DFT results

According to HSE06, an O vacancy with added 2 H near the interface of amorphous Al2O3 on amorphous SiO2 (2.6 Å into the amorphous Al2O3 from interface 1) (remark: one site in one model; a metastable level; the passivant doesn't stay bonded at the defect; this method missed its lab check) has a (+1/0) charge transition level above the VBM of amorphous Al2O3 of 1.76 eV.